Calculated properties

| Compound | Case | Functional | Remark | Result |
|---|---|---|---|---|
| zinc- and tantalum-doped TiO2 anatase (1 Zn and 2 Ta in place of titanium in 8 formula units) | most stable of the configurations considered, cell and ions relaxed without stress, Cm (No. 8), a ≤ b along the ideal anatase axes | LDA | not checked against measurements; includes local shifts around the defects | mean polar displacement Δ_Ti along a 0.000 Å; polar displacement parallel to b averaged over titanium sites 0.014 Å; average Ti polar off-centering along c 0.023 Å; ionic polarisation using formal charges 2.1 μC/cm² |
| rutile TiO2 with 2 Al for Ti and 1 O vacancy in 16 formula units | lowest arrangement found, (001) film at -1% biaxial strain, space group Cm, the ideal rutile cell's axes a ≤ b | PBEsol | not checked against measurements; the rutile cell can't hold a distortion that may lower it; functionals disagree on whether it's polar; undoped rutile TiO2 comes out much too soft; includes local shifts around the defects | mean polar displacement Δ_Ti along a 0.034 Å; polar displacement parallel to b averaged over titanium sites 0.034 Å; average Ti polar off-centering along c 0.020 Å |
| oxygen-deficient Al-doped rutile TiO2 (2 Ti-site Al and 1 O vacancy in 8 f.u.) | lowest-energy configuration found, (001) film under -2% biaxial strain, space group Cm, ideal rutile axes with a ≤ b | LDA | not checked against measurements; undoped rutile TiO2 comes out much too soft; includes local shifts around the defects | mean polar displacement Δ_Ti along a 0.027 Å; polar displacement parallel to b averaged over titanium sites 0.027 Å; average Ti polar off-centering along c 0.044 Å; ionic polarisation using formal charges 10.4 μC/cm² |
| Ca-doped Sr3Ti2O7 (Ruddlesden-Popper phase, 4 Sr replaced per 2 formula units) | lowest arrangement found, stress-free, space group Cmc21, the ideal Ruddlesden-Popper cell's axes a ≤ b | r²SCAN+rVV10 | not checked against measurements; includes local shifts around the defects | mean polar displacement Δ_Ti along a 0.033 Å; polar displacement parallel to b averaged over titanium sites 0.033 Å; average Ti polar off-centering along c 0.000 Å |
| TiO2 in the rutile structure with Y on 1 of the Ti sites and Cl on 1 of the O sites in 8 formula units | minimum-energy configuration among those examined, no residual stress, sp. gr. Cm, rutile parent-cell axes (a ≤ b) | r²SCAN+rVV10 | not checked against measurements; its symmetry isn't settled; undoped rutile TiO2 comes out much too soft; includes local shifts around the defects | mean polar displacement Δ_Ti along a 0.093 Å; polar displacement parallel to b averaged over titanium sites 0.093 Å; average Ti polar off-centering along c 0.000 Å |
| TiO2 in the rutile structure | (100) film strained 50% of the way to the lattice of RhO2, space group Pnn2, the ideal rutile cell's axes | PBEsol | not checked against measurements; functionals disagree on whether it's polar; undoped rutile TiO2 comes out much too soft | mean polar displacement Δ_Ti along a 0.000 Å; polar displacement parallel to b averaged over titanium sites 0.000 Å; average Ti polar off-centering along c 0.105 Å |
| oxygen-deficient Al-doped rutile TiO2 (2 Ti-site Al and 1 O vacancy in 16 f.u.) | (101) film with 50% of its lattice mismatch to MoO2 taken up as strain, most stable arrangement identified, space group P1, axes as in ideal rutile | r²SCAN+rVV10 | not checked against measurements; the rutile cell can't hold a distortion that may lower it; for one orientation of the dopants; undoped rutile TiO2 comes out much too soft; includes local shifts around the defects | mean polar displacement Δ_Ti along a 0.017 Å; polar displacement parallel to b averaged over titanium sites 0.023 Å; average Ti polar off-centering along c 0.038 Å |
| perovskite (SrTiO3)_8 containing 4 substitutional Ba at Sr positions | one quasi-random cell, (001) film at +3% biaxial strain, space group Ama2, pseudocubic axes a ≤ b | r²SCAN+rVV10 | not checked against measurements; for one orientation of the dopants; omits the quantum motion that keeps real SrTiO3 non-polar; includes local shifts around the defects | mean polar displacement Δ_Ti along a 0.163 Å; polar displacement parallel to b averaged over titanium sites 0.163 Å; average Ti polar off-centering along c 0.000 Å |
| oxygen-deficient La-doped rutile TiO2 (2 Ti-site La and 1 O vacancy in 8 f.u.) | lowest-energy configuration found, (110) film under -2% biaxial strain, space group P1, ideal rutile axes with a ≤ b | r²SCAN+rVV10 | not checked against measurements; the rutile cell is probably only metastable; the rutile cell is partly reconstructed; for one orientation of the dopants; undoped rutile TiO2 comes out much too soft; includes local shifts around the defects | mean polar displacement Δ_Ti along a 0.035 Å; polar displacement parallel to b averaged over titanium sites 0.023 Å; average Ti polar off-centering along c 0.034 Å; ionic polarisation using formal charges 6.3 μC/cm² |
| perovskite (SrTiO3)_8 containing 4 substitutional Ca at Sr positions | epitaxial (110) film, in-plane biaxial strain of 0%, single quasirandom supercell in space group Pm, a ≤ b in pseudocubic notation | r²SCAN+rVV10 | not checked against measurements; the perovskite cell's tilts and polarity may come from its cation order; for one orientation of the dopants; omits the quantum motion that keeps real SrTiO3 non-polar; includes local shifts around the defects | mean polar displacement Δ_Ti along a 0.002 Å; polar displacement parallel to b averaged over titanium sites 0.147 Å; average Ti polar off-centering along c 0.000 Å |
| perovskite BaTiO3 with 3 Ca for Ba in 8 formula units | one quasi-random cell, stress-free, space group Pmm2, pseudocubic axes a ≤ b ≤ c | LDA | not checked against measurements; the perovskite cell's tilts and polarity may come from its cation order; includes local shifts around the defects | mean polar displacement Δ_Ti along a 0.000 Å; polar displacement parallel to b averaged over titanium sites 0.000 Å; average Ti polar off-centering along c 0.173 Å |
| rutile TiO2 with 4 Ta for Ti and 1 Ti vacancy in 16 formula units | lowest arrangement found, stress-free, space group C2, the ideal rutile cell's axes a ≤ b | PBEsol | not checked against measurements; the rutile cell can't hold a distortion that may lower it; functionals disagree on whether it's polar; undoped rutile TiO2 comes out much too soft; includes local shifts around the defects | mean polar displacement Δ_Ti along a 0.024 Å; polar displacement parallel to b averaged over titanium sites 0.024 Å; average Ti polar off-centering along c 0.000 Å |
| rutile-phase TiO2 with 1 substitutional Zr on the Ti sublattice per 8-formula-unit supercell | commensurately strained (101) thin film on MoO2, film space group P1, in the ideal rutile frame | LDA | not checked against measurements; for one orientation of the dopants; undoped rutile TiO2 comes out much too soft; includes local shifts around the defects | mean polar displacement Δ_Ti along a 0.015 Å; polar displacement parallel to b averaged over titanium sites 0.041 Å; average Ti polar off-centering along c 0.003 Å |
| TiO2 in the rutile structure with Ta on 2 of the Ti sites and N on 2 of the O sites in 8 formula units | lowest-energy configuration found, relaxed to zero stress, space group P1, parent rutile axes with a ≤ b | r²SCAN+rVV10 | not checked against measurements; undoped rutile TiO2 comes out much too soft; includes local shifts around the defects | mean polar displacement Δ_Ti along a 0.031 Å; polar displacement parallel to b averaged over titanium sites 0.019 Å; average Ti polar off-centering along c 0.048 Å |
| lanthanum- and antimony-doped TiO2 anatase (1 La and 1 Sb in place of titanium in 8 formula units) | stress-free P1 structure, lowest-energy arrangement identified, parent anatase axes, a ≤ b | LDA | not checked against measurements; includes local shifts around the defects | mean polar displacement Δ_Ti along a 0.028 Å; polar displacement parallel to b averaged over titanium sites 0.008 Å; average Ti polar off-centering along c 0.049 Å |
| perovskite CaTiO3 with 2 Al substituting for Ti and 1 O vacancy per 8 formula units | lowest-energy configuration found, zero stress, space group P1, pseudocubic axes with a ≤ b ≤ c | LDA | not checked against measurements; includes local shifts around the defects | mean polar displacement Δ_Ti along a 0.020 Å; polar displacement parallel to b averaged over titanium sites 0.008 Å; average Ti polar off-centering along c 0.009 Å |